Computed values

compound  system  method  remark  result
amorphous InGaZnO4  Ga atom (bonded to 5 O; 3.78 Å from the defect) at an O vacancy holding two H (charge 0; as two H on metals; the missing O was bonded to 2 Ga and 1 Zn; nearest metals Ga at 1.9 Å, Zn at 2.1 Å, Ga at 2.5 Å, Ga at 3.1 Å and Zn at 3.4 Å)  r2SCAN  not checked against measurements; a learned potential made the glass; with the core hole its sign may differ  Ga 1s XPS binding energy shift (initial-state approximation) referenced to the mean of all Ga sites in the defect-free film 0.12 eV; Ga 1s binding energy shift in the initial-state approximation, relative to the same atom without the defect -0.02 eV
H2O(ads) → OH(ads) + H(ads) on Ru(10-15) at an O precoverage of 8.9 nm⁻²  1.35 nm² cell  optB88-vdW//rev-vdW-DF2  not checked against measurements; the layer rearranges into a higher form than its reference, and a lower one may exist; the search may have missed a lower arrangement of the layer  reaction energy for separately adsorbed reactants and products 0.58 eV
4H-silicon carbide  B-F pair (B(C)–F(C)), 4H polytype, charge +2, Cs symmetry, local vibrational mode: the highest of 2, mainly a stretch of Si-B  r2SCAN  may lie within the host's longitudinal optical band  kinetic energy distribution (KED) fraction for the B atom in the defect 0.60; fraction of the mode's kinetic energy on a Si atom 1.84 Å from the defect's B atom 0.13; vibration angle of the defect's B atom with respect to the c-axis 29 degrees
an isolated pair of neutral V and Cr atoms  lowest electronic state found, relative to the separate atoms  scalar-relativistic CCSD(T)  not checked against measurements  interaction energy at a separation of 1.2 Å 12.49 eV; interaction energy at a separation of 1.8 Å -1.016 eV